ordered Ba0.25Sr0.75Ag (Pm); DFT-r2SCAN; E_form -0.3 eV per atom